{"formula": "perovskite SrTiO3 with 1 Mg for Sr in 4 formula units", "case": "stress-free, space group Pm, pseudocubic axes a ≤ b ≤ c", "xc": "r²SCAN+rVV10", "remark": "not checked against measurements", "unit cell parameter a [Å]": 3.832, "cell length b [Å]": 3.838, "unit-cell edge length c [Å]": 3.988, "V/f.u. [Å³]": 58.64, "average cation–anion–cation bond angle between linked octahedra [degrees]": 159.1, "maximum deviation of the cell angles from 90° [degrees]": 1.6}